Calculated properties

Task: estimate the TASK result for the Si vacancy near the interface of a SiO2 layer on 4H-SiC(1-100) (in 4H-SiC, 1.9 Å from interface 1, site coordinated by 4 C) (remark: one site in one model; the defect moves or rebonds away from this site; its rebonding leaves an atom further out short of a bond; a broken-symmetry spin state; the same calculation in HSE06 missed its lab check).
Answer: effective correlation energy U (charge +1) 0.70 eV and effective correlation energy U (charge 0) 0.03 eV